Sr6LiMgPd6 (C2/m)
functional: PET-MAD-S 1.6 (machine-learned potential)
formation energy from the elements: -0.59 eV per atom

SrMgAgSn2 (I-4m2)
functional: BEEF-vdW
remark: doubtful: it includes the strain energy of another functional's geometry
formation energy from the elements: -0.37 eV per atom